* MgSnAs2 (R3m): MACE-MPA-0 (machine-learned potential) V/N 28.7 Å^3/atom
* Ge2SnSiO8 (Immm): PBEsol cell length a 5.850 angstrom, lattice constant b 6.257 angstrom, length of lattice vector c 6.387 angstrom